crystal; symmetry; case; functional; result
Ti6C3S2; C2/m; -; HSE06; calculated band gap 0.00 eV
tetragonal Al3Pd4La2Si; P-4m2, no. 115; +0.8% biaxial strain in the (100) plane; r²SCAN; cell volume per atom 19.5 Å³ per atom